Calculated properties

- ordered YTa$_{0.5}$Nb$_{0.5}$Sn (P-4m2), +1.5% shear strain between [110] and [001]: DFT-HSE06 density of states within about 0.2 eV of the Fermi level 0.817 states/eV per atom, energy relative to the unstrained cell 0.880 meV/atom, shear stress 0.788 GPa
- RbPbTe2 (I4/mcm): optB86b-vdW density of states within about 0.2 eV of the Fermi level 0.406 states/eV per atom